DFT results

rev-vdW-DF2 run on α-cristobalite SiO₂(101) with a single-silanol density of 4.9 nm⁻², band of the bend of OH bonded to Si (the 3rd highest in wavenumber of 3 such; one mode per cell) at the reacting site before the step Ge-O-H* + Hf(NMe2)4 → Ge-O-Hf(NMe2)3* + HNMe2 (earlier: GeCl4 binds at O-H and loses Cl as HCl, then H2O replaces the grafted group's Cl with OH, releasing HCl (three times)), simulation cell of 1.6 nm² (remark: such values missed their lab check in r2SCAN+rVV10) finished: harmonic wavenumber = 945 cm^-1